First-principles data

amorphous Ga2O3, O atom (bonded to 3 Ga; 3.73 Å from the defect) at an O vacancy holding two H (charge +2; as one H on metal and a hydroxyl; the missing O was bonded to 3 Ga; nearest metals Ga at 1.8 Å, Ga at 1.8 Å, Ga at 2.6 Å, Ga at 3.1 Å and Ga at 3.5 Å); r2SCAN meta-GGA (remark: not checked against measurements; a learned potential made the glass; without the cell's charged background, about 0.2 eV higher per unit of positive charge; with the core hole its sign may differ); initial-state O 1s binding-energy shift (relative to its element's mean in the defect-free film): -0.27 eV; initial-state O 1s binding-energy shift (relative to the same atom without the defect): 0.06 eV
amorphous InGaZnO4, O atom (of a hydroxyl; neighbours Ga at 2.01 Å (which has 5 O), In at 2.18 Å (4 O); H at 0.986 Å; 0.99 Å from the defect) at interstitial H (charge -1; as a hydroxyl; nearest metals Zn at 2.3 Å, Ga at 2.3 Å, In at 2.6 Å, Ga at 2.7 Å and Ga at 3.2 Å); r2SCAN meta-GGA (remark: not checked against measurements; a learned potential made the glass; it may ionize in a larger cell; metals trap two of the electrons, and in HSE06 such forms are almost never as stable as charge +1; includes a lasting rearrangement of the glass; without the cell's charged background, about 0.2 eV higher per unit of positive charge; with the core hole its sign may differ); initial-state O 1s binding-energy shift (relative to its element's mean in the defect-free film): 0.43 eV; initial-state O 1s binding-energy shift (relative to the same atom without the defect): 0.44 eV
amorphous In-Ga-Zn-O (In:Ga:Zn = 2:1:1), O atom (bonded to 2 In and 1 Zn; 2.90 Å from the defect) at an O vacancy holding two H (charge 0; as two H on metals; the missing O was bonded to 2 Ga and 1 Zn; nearest metals Ga at 1.9 Å, Zn at 1.9 Å, Ga at 2.2 Å, Ga at 2.8 Å and In at 3.6 Å); r2SCAN meta-GGA (remark: not checked against measurements; a learned potential made the glass; includes a lasting rearrangement of the glass; with the core hole its sign may differ); initial-state O 1s binding-energy shift (relative to its element's mean in the defect-free film): -0.27 eV; initial-state O 1s binding-energy shift (relative to the same atom without the defect): 0.17 eV
amorphous In-Ga-Zn-O (In:Ga:Zn = 3:1:2), O atom (bonded to 4 In; 2.98 Å from the defect) at interstitial H (charge -1; as a hydroxyl; nearest metals In at 2.3 Å, In at 2.4 Å, In at 2.4 Å, In at 2.8 Å and In at 2.9 Å); r2SCAN meta-GGA (remark: not checked against measurements; a learned potential made the glass; it may ionize in a larger cell; metals trap two of the electrons, and in HSE06 such forms are almost never as stable as charge +1; without the cell's charged background, about 0.2 eV higher per unit of positive charge; with the core hole its sign may differ); initial-state O 1s binding-energy shift (relative to its element's mean in the defect-free film): -0.11 eV; initial-state O 1s binding-energy shift (relative to the same atom without the defect): 0.15 eV
a-InGaO (In:Ga = 3:1), O atom (bonded to 3 In; 3.35 Å from the defect) at an O vacancy holding two H (charge +2; as one H on metal and a hydroxyl; the missing O was bonded to 2 In and 2 Ga; nearest metals Ga at 2.0 Å, In at 2.2 Å, Ga at 2.2 Å, In at 2.7 Å and Ga at 3.4 Å); r2SCAN meta-GGA (remark: not checked against measurements; a learned potential made the glass; without the cell's charged background, about 0.2 eV higher per unit of positive charge; with the core hole its sign may differ); initial-state O 1s binding-energy shift (relative to its element's mean in the defect-free film): 0.10 eV; initial-state O 1s binding-energy shift (relative to the same atom without the defect): 0.15 eV
amorphous In-Ga-Zn oxide (In:Ga:Zn = 1:1:2), O atom (bonded to 2 In, 1 Ga and 1 Zn; 3.67 Å from the defect) at interstitial H (charge +1; as a hydroxyl; nearest metals Ga at 2.4 Å, Ga at 2.6 Å, In at 2.8 Å, Zn at 3.1 Å and In at 3.3 Å); r2SCAN meta-GGA (remark: not checked against measurements; a learned potential made the glass; without the cell's charged background, about 0.2 eV higher per unit of positive charge; with the core hole its sign may differ); initial-state O 1s binding-energy shift (relative to its element's mean in the defect-free film): 0.46 eV; initial-state O 1s binding-energy shift (relative to the same atom without the defect): 0.20 eV
amorphous In-Ga oxide (In:Ga = 1:1), O atom (bonded to 1 In and 2 Ga; to 2 In and 2 Ga without the defect; 3.96 Å from the defect) at an O vacancy (charge +2; the missing O was bonded to 1 In and 2 Ga; nearest metals In at 2.1 Å, Ga at 2.2 Å, Ga at 2.3 Å, Ga at 2.7 Å and Ga at 3.2 Å); r2SCAN meta-GGA (remark: not checked against measurements; a learned potential made the glass; includes a lasting rearrangement of the glass; without the cell's charged background, about 0.2 eV higher per unit of positive charge; with the core hole its sign may differ); initial-state O 1s binding-energy shift (relative to its element's mean in the defect-free film): 0.24 eV; initial-state O 1s binding-energy shift (relative to the same atom without the defect): -0.24 eV
a-GaZnO (Ga:Zn = 1:5), O atom (bonded to 4 Zn; 2.73 Å from the defect) at interstitial H (charge -1; as H on metal; nearest metals Zn at 1.6 Å, Zn at 1.7 Å, Zn at 2.2 Å, Zn at 2.8 Å and Zn at 3.2 Å); r2SCAN meta-GGA (remark: not checked against measurements; a learned potential made the glass; usually not the lowest form at this charge; includes a lasting rearrangement of the glass; without the cell's charged background, about 0.2 eV higher per unit of positive charge; with the core hole its sign may differ); initial-state O 1s binding-energy shift (relative to its element's mean in the defect-free film): -0.23 eV; initial-state O 1s binding-energy shift (relative to the same atom without the defect): -0.10 eV
amorphous In-Ga-Zn-O (In:Ga:Zn = 2:2:1), O atom (bonded to 1 In, 2 Ga and 1 Zn; 3.29 Å from the defect) at interstitial H (charge -1; as H on metal; nearest metals Zn at 1.6 Å, In at 2.0 Å, In at 3.3 Å, Ga at 3.4 Å and In at 3.6 Å); r2SCAN meta-GGA (remark: not checked against measurements; a learned potential made the glass; usually not the lowest form at this charge; includes a lasting rearrangement of the glass; without the cell's charged background, about 0.2 eV higher per unit of positive charge; with the core hole its sign may differ); initial-state O 1s binding-energy shift (relative to its element's mean in the defect-free film): -0.43 eV; initial-state O 1s binding-energy shift (relative to the same atom without the defect): -0.02 eV
a-InZnO (In:Zn = 1:2), O atom (bonded to 1 In and 3 Zn; 3.79 Å from the defect) at an O vacancy (charge +2; the missing O was bonded to 1 In and 3 Zn; nearest metals In at 2.3 Å, Zn at 2.4 Å, Zn at 2.5 Å, Zn at 2.7 Å and Zn at 3.3 Å); r2SCAN meta-GGA (remark: not checked against measurements; a learned potential made the glass; without the cell's charged background, about 0.2 eV higher per unit of positive charge; with the core hole its sign may differ); initial-state O 1s binding-energy shift (relative to its element's mean in the defect-free film): -0.06 eV; initial-state O 1s binding-energy shift (relative to the same atom without the defect): 0.15 eV
a-InZnO (In:Zn = 1:1), O atom (bonded to 1 In and 3 Zn; 3.27 Å from the defect) at an O vacancy (charge 0; the missing O was bonded to 1 In and 3 Zn; nearest metals Zn at 1.4 Å, Zn at 1.8 Å, Zn at 1.9 Å, In at 2.3 Å and Zn at 3.0 Å); r2SCAN meta-GGA (remark: not checked against measurements; a learned potential made the glass; with the core hole its sign may differ); initial-state O 1s binding-energy shift (relative to its element's mean in the defect-free film): -0.02 eV; initial-state O 1s binding-energy shift (relative to the same atom without the defect): 0.12 eV
amorphous In-Ga-Zn oxide (In:Ga:Zn = 5:1:3), O atom (bonded to 1 In and 3 Zn; 3.93 Å from the defect) at an O vacancy (charge +2; the missing O was bonded to 4 In; nearest metals In at 2.2 Å, In at 2.4 Å, In at 2.4 Å, In at 2.4 Å and Zn at 3.6 Å); r2SCAN meta-GGA (remark: not checked against measurements; a learned potential made the glass; without the cell's charged background, about 0.2 eV higher per unit of positive charge; with the core hole its sign may differ); initial-state O 1s binding-energy shift (relative to its element's mean in the defect-free film): 0.35 eV; initial-state O 1s binding-energy shift (relative to the same atom without the defect): 0.14 eV